DFT results

tetragonal CuAl2 (I4/mcm), substitutional Ta impurity at the Cu site
functional: r²SCAN
relaxation volume (192-site supercell): 15.7 Å³
distance from the defect atom to the nearest Cu atom: 2.48 Å
Bader charge of the Ta defect atom: -1.37 e

InGaZnO4 (amorphous), Ga atom (with a share of the trapped electrons; neighbours O at 1.85, 1.88 and 1.90 Å; nearest metal In at 2.64 Å; 1.59 Å from the defect) at an O vacancy (charge 0; the missing O was bonded to 1 In, 1 Ga and 1 Zn; nearest metals In at 1.4 Å, Ga at 1.6 Å, Zn at 2.3 Å, Zn at 2.8 Å and Zn at 3.0 Å)
functional: LAK ΔSCF on r2SCAN geometries
remark: not checked against measurements; a learned potential made the glass
core-level Ga 2p binding-energy shift (relative to its element's mean in the defect-free film): -0.37 eV

polar o-Hf0.5Zr0.5O2 with 6.25% of the cations replaced by Sc and 1.56% of the O sites left vacant as compensation, (001) thin film, in-plane biaxial strain +1%, one Hf15Zr15Sc2O63 quasirandom supercell, homogeneous ferroelectric switching along the polar/spacer layer-exchange path
functional: r2SCAN+rVV10
remark: not checked against measurements
switching barrier: 36.7 meV per formula unit
energy of the reversed state relative to the start, with the dopants left in place: 9.4 meV per formula unit
spontaneous polarization (half the charge switched along c): 46.6 μC/cm²

aqueous conversion of [Ga(HP2O7)(OH)(H2O)3]⁻ (octahedral, singlet, ligand bound by 2 phosphoryl O, protonated at phosphoryl O) to [Ga(HP2O7)(OH)(H2O)2]⁻ (trigonal bipyramidal, singlet, ligand bound by 2 phosphoryl O, protonated at phosphoryl O), balanced by liquid water; ligand, in any protonation state: pyrophosphate
functional: r2SCAN-D4/SMD//B3LYP-D4 with no outer waters
remark: not checked against measurements
standard Gibbs energy change at 25 °C: 11.8 kJ/mol

reaction Ru(CO)3(NH3)(g) + e⁻ → Ru(CO)3⁻(g) + NH3(g)
functional: PBE0-D3(BJ)//ωB97X-D3(BJ)
remark: not checked against measurements
thermochemical threshold energy at 0 K: -0.36 eV

GaAs(110) clean surface, reaction Si (adatom) + Ga (top layer) → Si (top layer) + Ga (adatom) (an adatom's exchange into the top layer), A = 1.35 nm² per surface cell
functional: rev-vdW-DF2//r2SCAN+rVV10
remark: not checked against measurements
reaction energy: -0.92 eV
reaction energy (to the product, at the best site found): -0.93 eV

the gas-phase dissociative electron attachment e⁻ + LaCl3(OH2) → LaCl2(OH2)⁻ + Cl
functional: PBE0-D3(BJ)//ωB97X-D3(BJ)
remark: not checked against measurements
thermochemical threshold energy at 0 K: 4.54 eV

O_i near the a-Al2O3/a-InGaZnO4 interface, 3.9 Å into the amorphous InGaZnO4 from interface 1, bonded to 1 Ga + 2 O at charge +2, bonded to 1 Ga + 2 In at charge -2
functional: TASK
remark: one site in one model; the glass itself may hold the carrier; the same calculation in HSE06 missed its lab check
transition level above valence band of amorphous InGaZnO4 (0/-2): 0.60 eV

orthorhombic TaPtTe5 (Cmcm), r2SCAN-relaxed structure, a < b < c
functional: r2SCAN + spin-orbit coupling
remark: without dispersion, so weakly bound layers or chains may lie too far apart
ballistic conductance per area (across the (001) plane): 0.170 ×10¹⁵ S/m²
ballistic conductance per area (across the (100) plane): 0.237 ×10¹⁵ S/m²
ballistic conductance per area (across the (010) plane): 0.0383 ×10¹⁵ S/m²
ballistic conductance per area (across the (110) plane): 0.230 ×10¹⁵ S/m²
ballistic conductance per area (across the (101) plane): 0.235 ×10¹⁵ S/m²
ballistic conductance per area (across the (011) plane): 0.118 ×10¹⁵ S/m²

dipolar dissociation (DD) channel e⁻ + SnF(NH2)2 → [NH2]⁻ + [SnF(NH2)]⁺ + e⁻ (gas phase)
functional: PBE0-D3(BJ)//ωB97X-D3(BJ)
remark: not checked against measurements
thermochemical threshold energy at 0 K: 9.61 eV

an isolated pair of neutral As and Kr atoms, lowest electronic state found, relative to the separate atoms
functional: scalar-relativistic Hartree-Fock
remark: not checked against measurements
interaction energy (3.5 Å apart): 0.140 eV
interaction energy (3.75 Å apart): 0.069 eV

gaseous W(PF3), name: (trifluorophosphine)tungsten
functional: PBE0-D3(BJ)//ωB97X-D3(BJ)
remark: the triplet is spin-contaminated, so the true gap may differ much; a ground state's spin is unsure
electronic energy of the triplet relative to the quintet: 0.44 eV

Co solute at the (10-11)[1-210] STGB in hcp Ru, substitutional solute on the Ru site, 1.52 atoms nm⁻²
functional: r2SCAN + Landauer transport
remark: this method missed its lab check on pure metals' clean boundaries; the functionals differ widely on the added resistance; what a magnetic solute adds depends strongly on the functional; the functionals differ on the solute's moment; may not be converged
specific resistance added to the clean boundary's: 0.044 fΩ m²
specific resistance: 0.329 fΩ m²
mean electron reflection probability: 34.8 %
Landauer conductance per area: 1.059 ×10¹⁵ S/m²

β-Si3N4 (P6_3/m), substitutional Ti impurity at the Si site adjacent to H at an interstitial site, charge -2, spin 1/2, about Cs symmetry, nucleus: Si with 4 N at 1.67 to 1.82 Å and 1 H at 1.75 Å, 2.84 Å from the atom with the most spin, mean of 2 alike
functional: r2SCAN on HSE06 geometries
remark: the isotropic part lacks core polarization
isotropic ²⁹Si hyperfine coupling a: -13.3 MHz
axial ²⁹Si hyperfine coupling b (A∥ = a + 2b): -0.99 MHz

isolated neutral O–Ne atom pair, lowest electronic state found, relative to the separated-atom limit
functional: scalar-relativistic Hartree-Fock
remark: not checked against measurements
interaction energy (0.07 Å apart): 10412.8 eV
interaction energy (0.1 Å apart): 6190.0 eV
interaction energy (0.125 Å apart): 4338.3 eV
interaction energy (0.15 Å apart): 3189.4 eV
interaction energy (0.2 Å apart): 1921.7 eV
interaction energy (0.25 Å apart): 1264.3 eV

gaseous RuO3F⁻, triplet, anion of: fluorotrioxoruthenium
functional: B2GP-PLYP-D3(BJ)//ωB97X-D3(BJ)
remark: the singlet is spin-contaminated, so the true gap is probably about twice this
electronic energy of the singlet relative to the triplet: 0.44 eV